| formula | symmetry | functional | electron DOS mass mde [m_e] | effective density of states in the conduction band at 300 K [cm^-3] | spacing of the two lowest CBs [eV] | hole mass [m_e] | hole DOS mass mdh [m_e] | VB effective density of states at 300 K [cm^-3] |
|---|---|---|---|---|---|---|---|---|
| rhombohedral CsTl(BH4)2 | R-3m, no. 166 | r²SCAN | 2.3 | 8.5e+19 | 0.63 | 2.6 | 7.9 | 5.6e+20 |